SevenNet-0 (machine-learned potential) gives a Si substitutional on N (SiN) (site 2 of 3) in Al4N3P in Pm (1-in-12 replacement) an energy of substitution of 4.6 eV.
r²SCAN+rVV10+SOC predicts that a La substitutional on Ca (LaCa) in Sn2Rh3Ca in P6mm (1-in-6 replacement) has an energy of substitution of -1.2 eV.
r2SCAN gives a Cd substitutional on Nb (CdNb) (4-fold site) in Nb3Si2 in P4/mbm (1-in-18 replacement) an energy of substitution of 1.5 eV.
HSE06 predicts that a Bi substitutional on Ti (BiTi) in TiSi2 in P3212 (1-in-9 replacement) has an energy of substitution of 5.5 eV.
PET-OMat-S (machine-learned potential) predicts that a Sn substitutional on As (SnAs) (site 4 of 4) in GaIn2PAs2 in Pm (1-in-8 replacement) has an energy of substitution of 1.3 eV.
HSE06 gives a Nb substitutional on Ni (NbNi) in In3Ni2 in P-3m1 (1-in-12 replacement) (remark: doubtful) an energy of substitution of 2.2 eV.
r²SCAN+rVV10 gives an Ag substitutional on Ni (AgNi) in Ni2SiO4 in Fd-3m (1-in-8 replacement) (remark: doubtful: it includes the strain energy of another functional's geometry) an energy of substitution of 3.5 eV.
r2SCAN gives an Al substitutional on Si (AlSi) in Hf4SiN2 in Cmcm (1-in-4 replacement) an energy of substitution of 1.0 eV.
LDA gives Co substituting for Ti in Ti2AlN in P63/mmc (1 in 16) (remark: doubtful: it includes the strain energy of another functional's geometry) an energy of substitution of 2.8 eV.
PET-OMat-S (machine-learned potential) predicts that a Cd substitutional on Ag (CdAg) (site 4 of 4) in Al3Ag5Sr2 in C222 (1-in-15 replacement) has an energy of substitution of 0.0 eV.
r²SCAN+D3(BJ) gives Hg substituting for In (site 1 of 4) in In4Ga4Se7Te in Pm (1 in 8) an energy of substitution of 1.4 eV.
r²SCAN+D3(BJ)-ATM gives a Ga substitutional on Sn (GaSn) in SnCu2BaSe4 in Ama2 (1-in-4 replacement) (remark: doubtful: it includes the strain energy of another functional's geometry) an energy of substitution of -0.4 eV.
r2SCAN gives a Sn substitutional on Sc (SnSc) in In3ScS6 in P21/m (1-in-4 replacement) an energy of substitution of 4.6 eV.
rVV10 predicts that Sb substituting for Ta in TaS2 in R-3m (1 in 8) has an energy of substitution of 3.3 eV.
GAM gives a vanadium substitutional on Mn in Au2MnMg in P4/mmm (1-in-8 replacement) (remark: doubtful: it includes the strain energy of another functional's geometry) an energy of substitution of 1.1 eV.
BLYP gives Pt substituting for Ni in Ti5Ni4P4 in P-1 (1 in 8) (remark: doubtful: it includes the strain energy of another functional's geometry) an energy of substitution of 0.3 eV.